Simulation summary

Within r2SCAN+rVV10, V2MoO8 in #8 is found to have a ΔE_f of -2.33 eV atom⁻¹.